Simulation summary

Compound	Case	Method	Remark	Result
Al(CH3)3 adsorbed on Al/Ni-terminated NiAl(110) precovered with 1.2 iPr-amd per nm²	1.64 nm² cell, iPr-amd: N,N'-diisopropylacetamidinate	RPBE//rev-vdW-DF2	the same calculation in rev-vdW-DF2 missed its lab check on clean surfaces; the clean surface's cell may differ in width	adsorption energy penalty vs. the clean surface (positive = weaker binding) 1.17 eV
the gas-phase ion-pair formation e⁻ + GaMe3(CO) → GaMe2(CO)⁺ + CH3⁻ + e⁻	-	B2GP-PLYP-D3(BJ)//ωB97X-D3(BJ)	not checked against measurements	thermodynamic threshold energy at 0 K 8.84 eV